Calculations on an N atom (in C8H24N4Ta; bonded to 2 C and Ta; one of 2 alike) of reacted Ta(NMe2)5 (split into C8H24N4Ta (on Mo) and C2H6N (on Mo)) on bare Mo(110) slab (θ = 0.89 nm⁻²) with RPBE ΔSCF on r2SCAN+rVV10 geometries (remark: not checked against measurements; other products may be lower; the hole is probably overscreened in this small cell; a charge-transfer final state, so the main line may lie higher) yield a N 1s core-electron binding energy shift ΔCEBE relative to the mean over non-equivalent N atoms with 2 C and Ta as bonded neighbours in Ta(NMe2)5 vapour, after adding the work function of the surface without the adsorbate of -0.30 eV.